## freestanding HfO2 membrane with (011) faces and 8 cation layers, derived from the polar oIII polymorph (Pca2_1), polarization along c, 1 OH⁻ adsorbed on the positive surface and 1 H⁺ on the negative surface per 37 Å² cell
PBEsol on r2SCAN+rVV10 geometries results
remark: not checked against measurements; rough, as the bare film leaves this phase
ΔE_rxn per pair of charges added to the faces (clean-slab reference, H2O consumed, exothermic if negative): -0.992 eV

## freestanding Hf0.5Zr0.5O2 membrane with (011) faces and 12 cation layers, derived from the polar oIII polymorph (Pca2_1), polar axis [001], Hf planes alternating with Zr planes, adsorbed F⁻ (positive face) and F on O sites (negative face), each at a coverage of 1 per 37 Å²
r2SCAN+rVV10 results
remark: not checked against measurements; rough, as the bare film leaves this phase
per-pair energy of placing charges on the bare film's surfaces by reaction with HF and elimination of H2O (negative means energetically favourable): -2.922 eV

## freestanding ZrO2 membrane with (011) faces and 8 cation layers, derived from the polar oIII polymorph (Pca2_1), polar c axis, F⁻ adsorption on the positive face and F-for-O substitution on the negative face, 1 of each per 38 Å² surface cell
r2SCAN on r2SCAN+rVV10 geometries results
remark: not checked against measurements; rough, as the bare film leaves this phase
per-pair energy of placing charges on the bare film's surfaces by reaction with HF and elimination of H2O (negative means energetically favourable): -1.916 eV